NiMnO2F2 (Cmmm) | r2SCAN (remark: not the ground state) | magnetic moment per atom: 0.83 μB/atom